Within r2SCAN, O₉P₃Sb (space group C222₁) (remark: has imaginary modes) is found to have a minimum phonon frequency (negative if imaginary) of -31 1/cm, a highest lattice vibrational frequency of 1364 1/cm and a frequency of the uppermost LO branch as q → 0 of 1362 1/cm. Within r²SCAN+rVV10, Ag₂HgS₂SnTe₂ (space group Fmm2) (remark: has imaginary modes) is found to have a minimum phonon frequency (negative if imaginary) of -12 1/cm. Within r2SCAN, Cu₈NO₁₁ (space group Fmm2) (remark: has imaginary modes) is found to have a minimum phonon frequency (negative if imaginary) of -40 1/cm. O₃Pb₂ (space group Pnma) was studied in r2SCAN (remark: has imaginary modes), where its minimum phonon frequency (negative if imaginary) equals -53 1/cm and its highest lattice vibrational frequency equals 571 1/cm. AsCaCuO₄ (space group Imma) was studied in r2SCAN (remark: has imaginary modes), where its minimum phonon frequency (negative if imaginary) equals -67 1/cm, its highest lattice vibrational frequency equals 922 1/cm and its frequency of the uppermost LO branch as q → 0 equals 922 1/cm. Within r2SCAN, HfO₇Si₂Sn (space group C2) (remark: has imaginary modes) is found to have a minimum phonon frequency (negative if imaginary) of -68 1/cm, a highest lattice vibrational frequency of 1078 1/cm and a frequency of the uppermost LO branch as q → 0 of 1078 1/cm. Within r2SCAN, Ag₂F₆Ru (space group C2/m) (remark: has imaginary modes) is found to have a minimum phonon frequency (negative if imaginary) of -15 1/cm, a highest lattice vibrational frequency of 632 1/cm and a frequency of the uppermost LO branch as q → 0 of 632 1/cm. Within r2SCAN, Li₂O₁₅U₃V₂ (space group I4₁/amd) (remark: has imaginary modes) is found to have a minimum phonon frequency (negative if imaginary) of -101 1/cm, a highest lattice vibrational frequency of 974 1/cm and a frequency of the uppermost LO branch as q → 0 of 960 1/cm.